Compound	Case	Functional	Remark	log10 k (Eyring, per bond, k in s⁻¹, 80 °C, 1 M etchant)
the aqueous cleavage of the Ge-O bond of Ge(OH)F2-OSiH3 (a cluster model of SiGe's oxide) by HF2⁻	3 further explicit waters, etchant at 1 mol/L, associative path	ωB97M-V/C-PCM//B3LYP-D4	this method missed its lab check; the change with temperature is unreliable	6.5